DFT (PBEsol) predicts that cubic MgScAu2 [Fm-3m, #225] has a N(E) within ~0.2 eV of E_F of 0.502 states/eV per atom, an average Fermi velocity of 7.368 10⁵ m/s, an unscreened plasma energy averaged over polarisation directions of 6.527 eV and a ρ_0λ averaged over transport directions of 9.274 10⁻¹⁶ Ω m². r2SCAN+rVV10 gives monoclinic Mg2CoZn2In [C2/m, #12] a N(E) within ~0.2 eV of E_F of 0.453 states/eV per atom.